Computed values

methylated amorphous SiO2 (a model of SiOCH), with 2.8 Si-CH3 and 1.4 OH per nm², reaction O-H* + SiMe2(tBu)(NMe2) → O-SiMe2(tBu)* + HNMe2 (SiMe2(tBu)(NMe2) = (tert-butyl)(dimethylamino)dimethylsilane), 1.45 nm² cell, gas at 10 Pa by transition-state theory on optB88-vdW//r2SCAN+rVV10 (remark: r2SCAN+rVV10 missed its lab check on sticking probabilities; one patch of a glass that a learned potential made; the slab may have a lower form) → Arrhenius activation energy for reaction from the adsorbed state (250 °C) 0.62 eV, log10(k/s⁻¹) from the adsorbed state at 250 °C 5.5, log10 of the reverse rate constant in s⁻¹ at 250 °C -1.8, log10 γ (γ = reaction probability per collision) at 250 °C -4.3